ordered Sc₃Te₀.₅Se₀.₅ (Amm2, no. 38), +2% biaxial strain in the (001) plane / PET-OMAD-S (machine-learned potential) / strain energy per atom: 6.649 meV/atom / average in-plane stress (σxx + σyy)/2 (tensile > 0): 2.406 GPa
selenium (Se) (C222₁, no. 20), -0.5% uniaxial strain along [100] / rev-vdW-DF2 / strain energy per atom: 0.154 meV/atom / axial stress under uniaxial loading (tensile positive): -0.244 GPa
Ge₆Se₅Te (C2/m, no. 12), +3% uniaxial strain along [100] / r2SCAN meta-GGA (remark: doubtful: the cells may differ in a second way, such as a distortion that only some of them made, so their differences needn't come from the stated change) / strain energy per atom: 4.537 meV/atom / axial stress under uniaxial loading (tensile positive): 1.159 GPa
C₁₀H₁₀F₆ClN₂P (C2/m, no. 12), +4.5% shear strain between [100] and [010] / rVV10 / strain energy per atom: 0.093 meV/atom / σ_shear: 0.056 GPa
Cr₂Co₃Ir₃ (Fmmm, no. 69), +0.75% uniaxial strain along [100] / SevenNet-l3i5 (machine-learned potential) / strain energy per atom: 0.213 meV/atom / axial stress under uniaxial loading (tensile positive): 0.753 GPa
Ni₃Fe (Pmmn, no. 59), -2% biaxial strain in the (001) plane / SevenNet-0 (machine-learned potential) / strain energy per atom: 7.252 meV/atom / average in-plane stress (σxx + σyy)/2 (tensile > 0): -5.422 GPa
Zn2Ga3AlO8 (R-3m), +5.4% shear strain between [1-100] and [0001] / r2SCAN meta-GGA / strain energy per atom: 7.907 meV/atom / σ_shear: 4.558 GPa
Cd6Zn2Se5Te3 (P3m1), +0.75% shear strain between [0001] and [1-100] / DFT (PBEsol) / strain energy per atom: 0.055 meV/atom / σ_shear: 0.097 GPa
1:2 ordered perovskite barium nickel niobate, -0.75% uniaxial strain along [11-20] / CHGNet 0.3.0 (machine-learned potential) / strain energy per atom: 0.366 meV/atom / axial stress under uniaxial loading (tensile positive): -1.132 GPa
spinel germanium(IV) nitride, -1.6% biaxial strain in the (110) plane / PET-OMAD-S (machine-learned potential) / strain energy per atom: 8.535 meV/atom / average in-plane stress (σxx + σyy)/2 (tensile > 0): -8.919 GPa
Ag2PdO2 (Immm), +2% biaxial strain in the (010) plane, other dimensions held / r2SCAN meta-GGA / strain energy per atom: 6.159 meV/atom / average in-plane stress (σxx + σyy)/2 (tensile > 0): 3.725 GPa
CdAs2 (I4122), +1.6% biaxial strain in the (100) plane / PET-OMAD-S (machine-learned potential) / strain energy per atom: 1.919 meV/atom / average in-plane stress (σxx + σyy)/2 (tensile > 0): 0.783 GPa
inverse perovskite Sr₃SnO, +1.5% shear strain between [110] and [001] / DFT (PBEsol) / strain energy per atom: 0.766 meV/atom / σ_shear: 0.618 GPa
Cu3N (Pm-3m), +1.8% shear strain between [001] and [110] / SevenNet-0 (machine-learned potential) / strain energy per atom: 0.257 meV/atom / σ_shear: 0.331 GPa
Hf₃GeO (Cmcm, no. 63), -1.2% uniaxial strain along [100] / r2SCAN meta-GGA / strain energy per atom: 1.292 meV/atom / axial stress under uniaxial loading (tensile positive): -2.177 GPa
Mn2CoInN (P4/mmm), +1% biaxial strain in the (001) plane / PET-OMat-S (machine-learned potential) / strain energy per atom: 1.173 meV/atom / average in-plane stress (σxx + σyy)/2 (tensile > 0): 1.443 GPa
MnFe5Pd2 (Pmmm), +2% biaxial strain in the (001) plane, other dimensions held / SevenNet-0 (machine-learned potential) (remark: doubtful: it relaxed to a cell whose proportions differ from the given one's by over 8%) / strain energy per atom: 10.14 meV/atom / average in-plane stress (σxx + σyy)/2 (tensile > 0): 5.895 GPa
Ta7Mo (I4/mmm), +1.5% biaxial strain in the (001) plane / DFT (PBEsol) (remark: doubtful) / strain energy per atom: 6.391 meV/atom
lanthanum zirconate (La₂Zr₂O₇) (C2/m, no. 12), +3% biaxial strain in the (001) plane, other dimensions held / DFT (PBEsol) / strain energy per atom: 24.28 meV/atom / average in-plane stress (σxx + σyy)/2 (tensile > 0): 7.043 GPa
U₃Sb₄ (I4̄3d, no. 220), +2.4% biaxial strain in the (111) plane, other dimensions held / PET-OMat-S+D3(BJ) (machine-learned potential) / strain energy per atom: 15.68 meV/atom / average in-plane stress (σxx + σyy)/2 (tensile > 0): 3.825 GPa
molybdic oxide (MoO₃) (Cmcm, no. 63), +0.8% biaxial strain in the (100) plane / DFT-LDA / strain energy per atom: 1.004 meV/atom / average in-plane stress (σxx + σyy)/2 (tensile > 0): 1.629 GPa
ScRuZn₅ (P4/mmm, no. 123), +1.2% biaxial strain in the (001) plane / MACE-MPA-0 (machine-learned potential) (remark: doubtful: it relaxed to a cell whose proportions differ from the given one's by over 8%) / strain energy per atom: 0.903 meV/atom / average in-plane stress (σxx + σyy)/2 (tensile > 0): 0.713 GPa
A15 V₃Sn (Pm3̄n, no. 223), -1% biaxial strain in the (111) plane / CHGNet 0.3.0 (machine-learned potential) / strain energy per atom: 1.007 meV/atom / average in-plane stress (σxx + σyy)/2 (tensile > 0): -1.143 GPa
Ti₄CoNiAl₅ (Pm, no. 6), -3% biaxial strain in the (010) plane / CHGNet 0.3.0 (machine-learned potential) / strain energy per atom: 9.772 meV/atom / average in-plane stress (σxx + σyy)/2 (tensile > 0): -2.959 GPa
Pb₃Ge₅Se₂Te₆ (Cm, no. 8), +0.5% uniaxial strain along [100] / DFT (PBEsol) / strain energy per atom: 0.080 meV/atom / axial stress under uniaxial loading (tensile positive): 0.198 GPa
Cs2CuAuCl2Br4 (I4/mmm), -3% uniaxial strain along [100], other dimensions held / MACE-MPA-0 (machine-learned potential) / strain energy per atom: 2.083 meV/atom / axial stress under uniaxial loading (tensile positive): -0.668 GPa
Mg₃Y₄Ag (P4/mmm, no. 123), -1.5% biaxial strain in the (110) plane, other dimensions held / PET-OMat-S (machine-learned potential) / strain energy per atom: 4.111 meV/atom / average in-plane stress (σxx + σyy)/2 (tensile > 0): -1.713 GPa
RuBi₄Br₂ (I4/m, no. 87), +2% biaxial strain in the (110) plane / PET-OMat-S+D3(BJ) (machine-learned potential) (remark: doubtful: the cells may differ in a second way, such as a distortion that only some of them made, so their differences needn't come from the stated change) / strain energy per atom: -0.472 meV/atom / average in-plane stress (σxx + σyy)/2 (tensile > 0): -0.111 GPa
La3Pt3Bi4 (I-43d), +2% biaxial strain in the (001) plane, other dimensions held / PET-OMAD-S (machine-learned potential) / strain energy per atom: 10.04 meV/atom / average in-plane stress (σxx + σyy)/2 (tensile > 0): 2.979 GPa
LaZn₂GaAl (Imm2, no. 44), +1% biaxial strain in the (001) plane / MACE-MPA-0 (machine-learned potential) / strain energy per atom: 1.192 meV/atom / average in-plane stress (σxx + σyy)/2 (tensile > 0): 0.941 GPa
ordered Ta₀.₂₅Nb₀.₇₅P₂ (P1, no. 1), +1.2% biaxial strain in the (001) plane / PET-OMAD-S+D3(BJ) (machine-learned potential) / strain energy per atom: 3.711 meV/atom / average in-plane stress (σxx + σyy)/2 (tensile > 0): 3.355 GPa
C₆H₁₁NO₂ (P1̄, no. 2), +0.5% uniaxial strain along [010] / r2SCAN+D3(BJ) / strain energy per atom: 0.033 meV/atom